Computed values

Crystal  Space group  Theory  Result
Ag5Cu3 intermetallic  I4mm  DFT (PBEsol)  lowest zone-centre optic mode frequency (negative when imaginary) 88.64 cm-1
C4H6O2Se2  P-1  HSE06+D3  calculated minimum vertical band gap 2.980 eV; mh* (harmonic average over directions) 3.710 m_e
palladium selenide PdSe  P6_3/mmc  DFT (PBEsol)  c13 108.2 GPa; c33 193.7 GPa; c44 16.82 GPa; Poisson's ratio (Voigt–Reuss–Hill average) 0.451
Ag1 Al1 Ge1 S4  C2  HSE06 hybrid DFT  threshold energy for strong absorption (10 per micrometer) 3.809 eV; R(589 nm) 17.69 %; index of refraction at 589 nm 2.452; optical extinction coefficient at a wavelength of 589 nm 0.000; index of refraction at 193 nm 2.599; optical extinction coefficient at a wavelength of 193 nm 1.421